DFT results

r2SCAN (VASP) gives Al on Si's site at the intrinsic stacking fault on (111) in Si [Fd-3m] (charge 0, with its carrier, as in a heavily doped crystal) a Bader charge on Al at the site closest to the fault plane of 1.9 e, a minimum Al–Si separation for the site nearest the fault plane of 2.423 angstrom, an Al off-site displacement (site nearest the fault plane) of 0.01 angstrom, an aluminum Bader net charge away from the fault (bulk-like site) of 1.9 e, a distance from Al to its nearest Si neighbor in the bulk-like region far from the fault of 2.411 angstrom and a distance of the Al atom from its ideal site in the bulk-like region far from the fault of 0.00 angstrom.
LAK on r2SCAN geometries predicts that a Zn atom (bonded to 4 O at 1.98 to 2.01 Å) in amorphous In-Ga-Zn oxide (In:Ga:Zn = 3:1:2) (defect-free, quenched sample 2) (remark: such values missed their lab check; a learned potential made the glass) has a C_Q (e²qQ/h) of ⁶⁷Zn of -15.8 MHz.
HSE06 ΔSCF on r2SCAN geometries predicts that zinc on the gallium site paired with tin on the gallium site in monoclinic indium gallium zinc oxide [P2/m, No. 10] (Ga and Zn ordered in rows, charge 0, atom: Zn with 5 O at 1.97 to 2.38 Å, part of the defect) (remark: such values missed their lab check, which had only other elements) has a Zn 2p core-level shift relative to the perfect crystal of -0.05 eV.
one-shot HSE06 on r2SCAN+rVV10 orbitals and geometries predicts that an isolated slab with 6 metal-atom layers built from bulk antipolar Pbca ZrO2 in the (100) orientation (2 adsorbed H2O per face per 27 Å² surface unit cell, indices based on a 10.1 × 5.3 × 5.1 Å unit cell) (remark: this method missed its lab check; sensitive to the arrangement of H; the k-mesh can miss a band edge) has an E_vac − E_VBM(bulk) averaged over both surfaces of 8.08 eV.
optB88-vdW//rev-vdW-DF2 predicts that the dissociation of adsorbed H2O2 into 2 adsorbed OH on Rh(111) with 6.0 preadsorbed CH3C per nm² (simulation cell of 1.01 nm² in the surface plane) (remark: the same calculation in rev-vdW-DF2 missed its lab check on clean surfaces' barriers) has a forward activation barrier from the adsorbed reactant of 0.10 eV and a reverse Ea relative to isolated adsorbed products of 2.53 eV.
rev-vdW-DF2//r2SCAN+rVV10 predicts that the reaction BH2* + H* → BH* + H2(g) (elimination from an adsorbed fragment; the group's H leaves with the other site's H) at the two atoms of one dimer (Ge-BH2 and Ge-H) on otherwise H-covered Si(001)-2×1 (2.36 nm² cell) (remark: not checked against measurements; other bonds change too; the surface rearranged as it relaxed) has an activation barrier relative to the start of the reaction pathway of 1.46 eV and an activation energy of the reverse reaction starting from the adsorbed products of 0.21 eV.
rev-vdW-DF2 gives CH2CHCHCHO adsorbed on Ru(0001) a Bader charge on the adsorbate (net) of -0.62 e, a ΔΦ upon adsorption (1 adsorbate per 1.02 nm²) of -0.59 eV and a maximum harmonic vibrational wavenumber of the adsorbate of 3082 cm-1.
r2SCAN-D4//ωB97X-D3(BJ) predicts that the ligand redistribution SiH2I2(g) + SiH2Cl2(g) → SiHClI2(g) + SiH3Cl(g) (remark: not checked against measurements) has an activation enthalpy ΔH‡ at 298 K for the singlet pathway from isolated reactants of 159.5 kJ/mol.
r2SCAN with spin–orbit coupling + Boltzmann transport with a constant mean free path gives LaAl [Cmcm] (r2SCAN structure, axes c < b < a) (remark: the same calculation in r2SCAN missed its lab check; so anisotropic that a polycrystal's value can lie far from the mean) an apparent charge-carrier density from the modulus of the mean Hall constant at 295 K of 1.39 ×10²² cm⁻³ and a Hall mobility at 295 K divided by the mean free path in nm of 1.24 cm²/(V s).
r2SCAN-D4//ωB97X-D3(BJ) gives the electron-induced loss of a singly charged iodine cation from gas-phase PO2I leaving neutral PO2 and 2 free electrons (remark: not checked against measurements) a thermochemical threshold at 0 K of 12.56 eV.
HSE06 (partly with r2SCAN force constants) + T-matrix and Boltzmann transport gives phosphorus on the oxygen site in cubic indium sesquioxide (defect charge +5, off-center P resembling an interstitial next to a vacancy, scattering by free carriers excluded, 1e20 defects per cm³) (remark: the same calculation in r2SCAN missed its lab check on dopants that give free carriers; the defect's scattering is probably a little low; rough, as an atom is too loosely held to be harmonic) an average inverse relaxation time for phonon-defect scattering at 0.5 THz (force-constant change ΔK only) of 2.5 ns⁻¹, an average inverse relaxation time for phonon-defect scattering at 1 THz (force-constant change ΔK only) of 190 ns⁻¹, an average inverse relaxation time for phonon-defect scattering at 1.5 THz (force-constant change ΔK only) of 250 ns⁻¹, an average inverse relaxation time for phonon-defect scattering at 2 THz (force-constant change ΔK only) of 160 ns⁻¹, an average inverse relaxation time for phonon-defect scattering at 3 THz (force-constant change ΔK only) of 210 ns⁻¹ and an average inverse relaxation time for phonon-defect scattering at 4 THz (force-constant change ΔK only) of 180 ns⁻¹.
r2SCAN+rVV10 predicts that the reaction Ge (adatom) + In (top layer) → Ge (top layer) + In (adatom) (incorporation of an adatom) on clean InN(10-10) surface (1.61 nm² slab cell) (remark: includes a rearrangement of the surface) has an average distance from the Ge adatom to its bonded host neighbors of 2.33 angstrom and a bond length averaged over the top-layer Ge atom's bonds to the host lattice of 2.24 angstrom.